First-principles data

compound; symmetry; case; theory; result; observed
PdIn; Pnma, orthorhombic; -; DFT (r2SCAN); "reflectance at 589 nm 55.43 %; refractive index at 589 nm 1.856; extinction coefficient at 589 nm 2.915; refractive index at 193 nm 1.328; extinction coefficient at 193 nm 1.854"; -
In3PAsSb; Pm, monoclinic; -; SCAN; "reflectance at 589 nm 39.86 %; refractive index at 589 nm 3.961; refractive index at 193 nm 1.016; extinction coefficient at 193 nm 2.299"; -
MoBO4; I-4, tetragonal; -; DFT (r2SCAN); "reflectance at 589 nm 12.73 %; refractive index at 589 nm 2.109; extinction coefficient at 589 nm 0.001; refractive index at 193 nm 2.319; extinction coefficient at 193 nm 1.305"; -
V5Ir; Cmmm, orthorhombic; -; rSCAN; "reflectance at 589 nm 62.05 %; refractive index at 589 nm 3.406; extinction coefficient at 589 nm 4.061; refractive index at 193 nm 1.016; extinction coefficient at 193 nm 2.533"; -
ordered Sc2Sn0.5Ge0.5Se; P2/m, monoclinic; -; DFT (r2SCAN); "reflectance at 589 nm 43.73 %; refractive index at 589 nm 3.009; extinction coefficient at 589 nm 2.306; refractive index at 193 nm 1.449; extinction coefficient at 193 nm 1.785"; -
AgNbWO6; P-421m, tetragonal; -; MS2; "reflectance at 589 nm 21.66 %; refractive index at 589 nm 2.741; extinction coefficient at 589 nm 0.000; refractive index at 193 nm 1.602; extinction coefficient at 193 nm 1.127"; -
Nb2RuPd3Si4; P-4m2, tetragonal; at a pressure of 15 GPa; MS-PBEl; "reflectance at 589 nm 54.74 %; refractive index at 589 nm 3.927; extinction coefficient at 589 nm 3.230; refractive index at 193 nm 1.933; extinction coefficient at 193 nm 2.084"; -
Sc2Ge2O5; P-3m1, trigonal; -; DFT-LDA; "reflectance at 589 nm 24.95 %; refractive index at 589 nm 2.944; extinction coefficient at 589 nm 0.370; refractive index at 193 nm 1.984; extinction coefficient at 193 nm 1.960"; -
Ga2YB2N5; R3m; -; DFT (r2SCAN); "reflectance at 589 nm 21.37 %; refractive index at 589 nm 2.713; extinction coefficient at 589 nm 0.122; refractive index at 193 nm 2.303; extinction coefficient at 193 nm 1.108"; -
W3ReO12; I4mm, tetragonal; -; EV93; "reflectance at 589 nm 18.25 %; refractive index at 589 nm 2.483; refractive index at 193 nm 1.340; extinction coefficient at 193 nm 0.865"; -
BaAg2PbSSe3; Cm, monoclinic; -; DFT (PBEsol); "reflectance at 589 nm 27.04 %; refractive index at 589 nm 2.807; extinction coefficient at 589 nm 0.946; refractive index at 193 nm 1.394; extinction coefficient at 193 nm 1.858"; -
Au; -; (111) biaxial strain, ε = +0.75%; AM05; "reflectance at 589 nm 54.34 %; refractive index at 589 nm 1.341; extinction coefficient at 589 nm 2.503; refractive index at 193 nm 1.891; extinction coefficient at 193 nm 1.474"; unstrained Au (fcc, Fm-3m): refractive index 0.179 (at 1000 nm)
Pb2SnO4; I4/mmm, tetragonal; at a pressure of 3 GPa; DFT (PBEsol); "reflectance at 589 nm 27.23 %; refractive index at 589 nm 3.179; extinction coefficient at 589 nm 0.087; refractive index at 193 nm 1.980; extinction coefficient at 193 nm 1.907"; Pb2SnO4 (lead-tin yellow type I, P42/mbc) at ambient pressure: refractive index 2.29 (at 589 nm)
ordered Sn0.5Si2.5C; Pmm2, orthorhombic; -; DFT (r2SCAN); "reflectance at 589 nm 57.09 %; refractive index at 589 nm 3.636; extinction coefficient at 589 nm 3.522; refractive index at 193 nm 1.043; extinction coefficient at 193 nm 2.612"; -
Ru2AgCu5; P3m1; +1.5% uniaxial strain along [0001]; DFT (r2SCAN); "reflectance at 589 nm 67.83 %; refractive index at 589 nm 2.486; extinction coefficient at 589 nm 4.331; refractive index at 193 nm 0.968; extinction coefficient at 193 nm 1.883"; -
CaAgSb; Pnma, orthorhombic; (001) biaxial strain, ε = +1.5%; DFT-LDA; "reflectance at 589 nm 49.46 %; refractive index at 589 nm 4.706; extinction coefficient at 589 nm 2.166; refractive index at 193 nm 1.240; extinction coefficient at 193 nm 1.784"; -